Crystal & Space group & Case & Method & Remark & Mean electron effective mass [m_e] \\
\hline
AgAlS$_{2}$ & #33 & uniaxial strain ε = -1.5% along [001] & HSE12s & - & 0.24 \\
C$_{4}$Br$_{2}$F$_{6}$Te & #15 & pressure: 1.5 GPa & rVV10 & doubtful & 3.71 \\
ordered Sn$_{0.5}$Si$_{0.5}$O$_{2}$ & #149 & +3% (0001) biaxial strain, out-of-plane dimension fixed & SCAN+rVV10 & - & 0.66 \\
BN & #187 & uniaxial ε_[1$\bar{1}$00] = +3%, ε$_{⊥}$ = 0 & HLE16 & doubtful & 1.40 \\
ZnHg$_{2}$Te$_{3}$ & #36 & - & r2SCAN meta-GGA & doubtful: the gap is so narrow that the bands may be inverted & 0.02 \\
InBiTa2O8 & I-4 & on the lattice of InBiV2O8 & mBJ & - & 1.09 \\
BaSiN$_{2}$ & #122 & - & HSE12 & - & 0.74 \\
ordered CdS$_{0.8}$Se$_{0.2}$ & #160 & (0001) in-plane biaxial strain of -1% & r2SCAN meta-GGA & - & 0.14 \\